Simulation summary

Task: estimate the PBEsol result for interstitial B (B_i) diffusion in bcc tantalum metal (path: the lowest for long-range travel) (remark: this method missed its lab check).
Answer: minimum eigenvalue of ΔP_ij = P_ij(saddle) − ⟨P_ij(ground state)⟩, averaged over orientations, P being the elastic dipole tensor (positive for expansion) -8.0 eV, intermediate principal component of the activation elastic dipole, saddle point minus orientation-averaged ground state (positive if it expands the crystal) 4.2 eV and ΔP_max, largest principal elastic dipole of the transition state after subtracting the orientation-averaged ground-state dipole (positive for dilatation of the crystal) 4.2 eV

Q: What does PBEsol give for the Al–vacancy pair moving on the Co sublattice in CaF2-type cobalt disilicide (path: the lowest for long-range travel) (remark: a rival form or path lies close; not checked against measurements)?
A: The minimum eigenvalue of ΔP_ij = P_ij(saddle) − ⟨P_ij(ground state)⟩, averaged over orientations, P being the elastic dipole tensor (positive for expansion) is 1.5 eV, the intermediate principal component of the activation elastic dipole, saddle point minus orientation-averaged ground state (positive if it expands the crystal) is 5.2 eV and the ΔP_max, largest principal elastic dipole of the transition state after subtracting the orientation-averaged ground-state dipole (positive for dilatation of the crystal) is 9.1 eV.

Q: What does PBEsol give for the vanadium–vacancy pair moving on the Mo sublattice in molybdenum (path: the lowest for long-range travel) (remark: a rival form or path lies close; this method missed its lab check)?
A: The minimum eigenvalue of ΔP_ij = P_ij(saddle) − ⟨P_ij(ground state)⟩, averaged over orientations, P being the elastic dipole tensor (positive for expansion) is -1.7 eV, the intermediate principal component of the activation elastic dipole, saddle point minus orientation-averaged ground state (positive if it expands the crystal) is 3.4 eV and the ΔP_max, largest principal elastic dipole of the transition state after subtracting the orientation-averaged ground-state dipole (positive for dilatation of the crystal) is 3.4 eV.

Q: What does RPBE give for the As–vacancy pair moving on the N sublattice in rock salt zirconium mononitride in No. 225 (path: the lowest for long-range travel) (remark: a rival form or path lies close; not checked against measurements)?
A: The minimum eigenvalue of ΔP_ij = P_ij(saddle) − ⟨P_ij(ground state)⟩, averaged over orientations, P being the elastic dipole tensor (positive for expansion) is -12.3 eV, the intermediate principal component of the activation elastic dipole, saddle point minus orientation-averaged ground state (positive if it expands the crystal) is 1.5 eV and the ΔP_max, largest principal elastic dipole of the transition state after subtracting the orientation-averaged ground-state dipole (positive for dilatation of the crystal) is 30.1 eV.

Task: estimate the HSE06 result for Hf migration by the interstitial mechanism in C in Fd-3m (path: the lowest for long-range travel, charge 0) (remark: a rival form or path lies close; the same calculation in r2SCAN missed its lab check).
Answer: minimum eigenvalue of ΔP_ij = P_ij(saddle) − ⟨P_ij(ground state)⟩, averaged over orientations, P being the elastic dipole tensor (positive for expansion) -44.6 eV, intermediate principal component of the activation elastic dipole, saddle point minus orientation-averaged ground state (positive if it expands the crystal) 5.2 eV and ΔP_max, largest principal elastic dipole of the transition state after subtracting the orientation-averaged ground-state dipole (positive for dilatation of the crystal) 52.8 eV

Q: What does PBEsol give for interstitial B (B_i) diffusion in indium(III) phosphide (path: the lowest for long-range travel, charge +1) (remark: a rival form or path lies close; the same calculation in r2SCAN missed its lab check)?
A: The minimum eigenvalue of ΔP_ij = P_ij(saddle) − ⟨P_ij(ground state)⟩, averaged over orientations, P being the elastic dipole tensor (positive for expansion) is -4.6 eV, the intermediate principal component of the activation elastic dipole, saddle point minus orientation-averaged ground state (positive if it expands the crystal) is -0.4 eV and the ΔP_max, largest principal elastic dipole of the transition state after subtracting the orientation-averaged ground-state dipole (positive for dilatation of the crystal) is 1.0 eV.

Q: What does r2SCAN give for Sn migration by the interstitial mechanism in monoclinic HfO2 in P21/c (path: the lowest for long-range travel along one line, charge 0) (remark: not checked against measurements)?
A: The minimum eigenvalue of ΔP_ij = P_ij(saddle) − ⟨P_ij(ground state)⟩, averaged over orientations, P being the elastic dipole tensor (positive for expansion) is 3.7 eV, the intermediate principal component of the activation elastic dipole, saddle point minus orientation-averaged ground state (positive if it expands the crystal) is 12.3 eV and the ΔP_max, largest principal elastic dipole of the transition state after subtracting the orientation-averaged ground-state dipole (positive for dilatation of the crystal) is 20.0 eV.

Task: estimate the PBEsol result for the N–vacancy pair moving on the O sublattice in magnesia (path: the lowest for long-range travel, charge +1) (remark: a rival form or path lies close; not checked against measurements).
Answer: minimum eigenvalue of ΔP_ij = P_ij(saddle) − ⟨P_ij(ground state)⟩, averaged over orientations, P being the elastic dipole tensor (positive for expansion) -6.6 eV, intermediate principal component of the activation elastic dipole, saddle point minus orientation-averaged ground state (positive if it expands the crystal) -0.3 eV and ΔP_max, largest principal elastic dipole of the transition state after subtracting the orientation-averaged ground-state dipole (positive for dilatation of the crystal) 17.4 eV

Task: estimate the PBEsol result for interstitial P (P_i) diffusion in rutile germanium oxide in No. 136 (path: the lowest for long-range travel, charge +3) (remark: not checked against measurements).
Answer: minimum eigenvalue of ΔP_ij = P_ij(saddle) − ⟨P_ij(ground state)⟩, averaged over orientations, P being the elastic dipole tensor (positive for expansion) -9.9 eV, intermediate principal component of the activation elastic dipole, saddle point minus orientation-averaged ground state (positive if it expands the crystal) 1.2 eV and ΔP_max, largest principal elastic dipole of the transition state after subtracting the orientation-averaged ground-state dipole (positive for dilatation of the crystal) 9.7 eV

Q: What does r2SCAN give for interstitial Cl (Cl_i) diffusion in boron nitride in No. 216 (path: the lowest for long-range travel, charge +1) (remark: not checked against measurements)?
A: The minimum eigenvalue of ΔP_ij = P_ij(saddle) − ⟨P_ij(ground state)⟩, averaged over orientations, P being the elastic dipole tensor (positive for expansion) is -23.1 eV, the intermediate principal component of the activation elastic dipole, saddle point minus orientation-averaged ground state (positive if it expands the crystal) is -8.8 eV and the ΔP_max, largest principal elastic dipole of the transition state after subtracting the orientation-averaged ground-state dipole (positive for dilatation of the crystal) is 22.4 eV.

Q: What does PBEsol give for interstitial H (H_i) diffusion in α-quartz silicon dioxide (path: the lowest for long-range travel along one line, charge -1) (remark: a rival form or path lies close; not checked against measurements)?
A: The minimum eigenvalue of ΔP_ij = P_ij(saddle) − ⟨P_ij(ground state)⟩, averaged over orientations, P being the elastic dipole tensor (positive for expansion) is -2.0 eV, the intermediate principal component of the activation elastic dipole, saddle point minus orientation-averaged ground state (positive if it expands the crystal) is -1.4 eV and the ΔP_max, largest principal elastic dipole of the transition state after subtracting the orientation-averaged ground-state dipole (positive for dilatation of the crystal) is 1.2 eV.

Task: estimate the PBEsol result for interstitial Zr (Zr_i) diffusion in 4H-carborundum in No. 186 (path: the lowest for long-range travel within one plane, charge 0) (remark: a change of spin could lower the barrier; the supercell may bias an open shell's anisotropy; not checked against measurements).
Answer: minimum eigenvalue of ΔP_ij = P_ij(saddle) − ⟨P_ij(ground state)⟩, averaged over orientations, P being the elastic dipole tensor (positive for expansion) -7.7 eV, intermediate principal component of the activation elastic dipole, saddle point minus orientation-averaged ground state (positive if it expands the crystal) -0.7 eV and ΔP_max, largest principal elastic dipole of the transition state after subtracting the orientation-averaged ground-state dipole (positive for dilatation of the crystal) 6.1 eV

Task: estimate the HSE06 result for interstitial As (As_i) diffusion in θ-aluminium oxide in No. 12 (path: the lowest for long-range travel along one line, charge -1) (remark: a rival form or path lies close; not checked against measurements).
Answer: minimum eigenvalue of ΔP_ij = P_ij(saddle) − ⟨P_ij(ground state)⟩, averaged over orientations, P being the elastic dipole tensor (positive for expansion) -16.2 eV, intermediate principal component of the activation elastic dipole, saddle point minus orientation-averaged ground state (positive if it expands the crystal) -7.7 eV and ΔP_max, largest principal elastic dipole of the transition state after subtracting the orientation-averaged ground-state dipole (positive for dilatation of the crystal) 8.9 eV

Q: What does DD-r2SCAN give for interstitial As (As_i) diffusion in disilicon dinitride oxide in No. 36 (path: the lowest for long-range travel along one line, charge -1) (remark: a rival form or path lies close; not checked against measurements)?
A: The minimum eigenvalue of ΔP_ij = P_ij(saddle) − ⟨P_ij(ground state)⟩, averaged over orientations, P being the elastic dipole tensor (positive for expansion) is 0.2 eV, the intermediate principal component of the activation elastic dipole, saddle point minus orientation-averaged ground state (positive if it expands the crystal) is 6.7 eV and the ΔP_max, largest principal elastic dipole of the transition state after subtracting the orientation-averaged ground-state dipole (positive for dilatation of the crystal) is 20.8 eV.

Q: What does PBEsol give for N migration by the interstitial mechanism in zinc-blende GaP in F-43m (path: the lowest for long-range travel, charge 0) (remark: not checked against measurements)?
A: The minimum eigenvalue of ΔP_ij = P_ij(saddle) − ⟨P_ij(ground state)⟩, averaged over orientations, P being the elastic dipole tensor (positive for expansion) is -4.3 eV, the intermediate principal component of the activation elastic dipole, saddle point minus orientation-averaged ground state (positive if it expands the crystal) is -1.7 eV and the ΔP_max, largest principal elastic dipole of the transition state after subtracting the orientation-averaged ground-state dipole (positive for dilatation of the crystal) is 5.1 eV.

Task: estimate the PBEsol result for interstitial Fe (Fe_i) diffusion in ordered Hf0.5Zr0.5O2 in No. 7 (an ordered alloy, path: the lowest for long-range travel along one line, charge +3) (remark: a change of spin could lower the barrier; a rival form or path lies close; the supercell may bias an open shell's anisotropy; not checked against measurements).
Answer: minimum eigenvalue of ΔP_ij = P_ij(saddle) − ⟨P_ij(ground state)⟩, averaged over orientations, P being the elastic dipole tensor (positive for expansion) -18.7 eV, intermediate principal component of the activation elastic dipole, saddle point minus orientation-averaged ground state (positive if it expands the crystal) -6.7 eV and ΔP_max, largest principal elastic dipole of the transition state after subtracting the orientation-averaged ground-state dipole (positive for dilatation of the crystal) 13.6 eV

Task: estimate the RPBE result for Si migration by the vacancy mechanism in Al in Fm-3m (path: the lowest for long-range travel, on Al's site, paired with a vacancy of Al) (remark: a rival form or path lies close; the same calculation in PBEsol missed its lab check).
Answer: minimum eigenvalue of ΔP_ij = P_ij(saddle) − ⟨P_ij(ground state)⟩, averaged over orientations, P being the elastic dipole tensor (positive for expansion) 0.1 eV, intermediate principal component of the activation elastic dipole, saddle point minus orientation-averaged ground state (positive if it expands the crystal) 0.8 eV and ΔP_max, largest principal elastic dipole of the transition state after subtracting the orientation-averaged ground-state dipole (positive for dilatation of the crystal) 3.8 eV

Task: estimate the PBEsol result for the Ge–vacancy pair moving on the Y sublattice in cubic yttrium(III) oxide (path: the lowest for long-range travel, charge -2) (remark: a rival form or path lies close; not checked against measurements).
Answer: minimum eigenvalue of ΔP_ij = P_ij(saddle) − ⟨P_ij(ground state)⟩, averaged over orientations, P being the elastic dipole tensor (positive for expansion) -9.5 eV, intermediate principal component of the activation elastic dipole, saddle point minus orientation-averaged ground state (positive if it expands the crystal) -1.4 eV and ΔP_max, largest principal elastic dipole of the transition state after subtracting the orientation-averaged ground-state dipole (positive for dilatation of the crystal) 5.2 eV

Task: estimate the PBEsol result for interstitial Mg (Mg_i) diffusion in m-zirconium oxide (path: the lowest for long-range travel, charge +2) (remark: a rival form or path lies close; not checked against measurements).
Answer: minimum eigenvalue of ΔP_ij = P_ij(saddle) − ⟨P_ij(ground state)⟩, averaged over orientations, P being the elastic dipole tensor (positive for expansion) 1.6 eV, intermediate principal component of the activation elastic dipole, saddle point minus orientation-averaged ground state (positive if it expands the crystal) 9.6 eV and ΔP_max, largest principal elastic dipole of the transition state after subtracting the orientation-averaged ground-state dipole (positive for dilatation of the crystal) 19.9 eV

Task: estimate the r2SCAN result for the Ga–vacancy pair moving on the Ti sublattice in C54-titanium disilicide (path: the lowest for long-range travel along one line) (remark: not checked against measurements).
Answer: minimum eigenvalue of ΔP_ij = P_ij(saddle) − ⟨P_ij(ground state)⟩, averaged over orientations, P being the elastic dipole tensor (positive for expansion) 1.7 eV, intermediate principal component of the activation elastic dipole, saddle point minus orientation-averaged ground state (positive if it expands the crystal) 13.1 eV and ΔP_max, largest principal elastic dipole of the transition state after subtracting the orientation-averaged ground-state dipole (positive for dilatation of the crystal) 20.2 eV

Task: estimate the PBEsol result for interstitial Pt (Pt_i) diffusion in beta-gallia (path: the lowest for long-range travel along one line, charge 0) (remark: not checked against measurements).
Answer: minimum eigenvalue of ΔP_ij = P_ij(saddle) − ⟨P_ij(ground state)⟩, averaged over orientations, P being the elastic dipole tensor (positive for expansion) -1.4 eV, intermediate principal component of the activation elastic dipole, saddle point minus orientation-averaged ground state (positive if it expands the crystal) 2.4 eV and ΔP_max, largest principal elastic dipole of the transition state after subtracting the orientation-averaged ground-state dipole (positive for dilatation of the crystal) 6.1 eV

Q: What does PBEsol give for interstitial Ga (Ga_i) diffusion in hafnon (hafnium orthosilicate) (path: the lowest for long-range travel along one line, charge +3) (remark: not checked against measurements)?
A: The minimum eigenvalue of ΔP_ij = P_ij(saddle) − ⟨P_ij(ground state)⟩, averaged over orientations, P being the elastic dipole tensor (positive for expansion) is -0.5 eV, the intermediate principal component of the activation elastic dipole, saddle point minus orientation-averaged ground state (positive if it expands the crystal) is 2.7 eV and the ΔP_max, largest principal elastic dipole of the transition state after subtracting the orientation-averaged ground-state dipole (positive for dilatation of the crystal) is 3.4 eV.

Task: estimate the RPBE result for interstitial N (N_i) diffusion in alpha-titanium (path: the lowest for long-range travel) (remark: the same calculation in PBEsol missed its lab check).
Answer: minimum eigenvalue of ΔP_ij = P_ij(saddle) − ⟨P_ij(ground state)⟩, averaged over orientations, P being the elastic dipole tensor (positive for expansion) -3.3 eV, intermediate principal component of the activation elastic dipole, saddle point minus orientation-averaged ground state (positive if it expands the crystal) -0.4 eV and ΔP_max, largest principal elastic dipole of the transition state after subtracting the orientation-averaged ground-state dipole (positive for dilatation of the crystal) 8.5 eV

Q: What does PBEsol give for C migration by the interstitial mechanism in Pt in Fm-3m (path: the lowest for long-range travel) (remark: this method missed its lab check)?
A: The minimum eigenvalue of ΔP_ij = P_ij(saddle) − ⟨P_ij(ground state)⟩, averaged over orientations, P being the elastic dipole tensor (positive for expansion) is -7.3 eV, the intermediate principal component of the activation elastic dipole, saddle point minus orientation-averaged ground state (positive if it expands the crystal) is 3.8 eV and the ΔP_max, largest principal elastic dipole of the transition state after subtracting the orientation-averaged ground-state dipole (positive for dilatation of the crystal) is 3.8 eV.